{"compound": "Co2ZnMg2O5", "space_group": "Imm2", "method": "HSE", "net magnetic moment μ [μ_B/atom]": 0.60}